Computed values

| compound | space group | case | theory | ionisation energy by HSE06 [eV] | electron affinity by HSE06 [eV] |
|---|---|---|---|---|---|
| MoBi6O9Cl6 | #12 | (001) surface | HSE06, as a correction to r²SCAN+rVV10 | 8.96 | 5.77 |
| As2OS2 | #14 | (010) surface, against: water | HSE06, as a correction to r²SCAN+rVV10 | 6.41 | 3.16 |